Calculated properties

According to RPBE, a near-interface Ga dangling bond backed by three N, Si3N4 on the polar faces of Al0.25Ga0.75N (0.6 Å into the Al0.25Ga0.75N from interface 1, the metal face, (0001), of Al0.25Ga0.75N against Si3N4, total charge 0, reaction: among the atoms of Ga• + HF, a step that breaks Al-H and N-H and forms H-H) (remark: one path at one site in one model; a carrier stays in the bands, so the reacting atoms have another charge; not checked against measurements) has a ΔE_rxn (separated reactants → separated products) of 0.26 eV.